{"compound": "orthorhombic IrC2", "space_group": "Immm", "system": "at the lattice parameters of IrB2", "method": "MS2", "N(E) within ~0.4 eV of EF [states/eV per atom]": 0.494}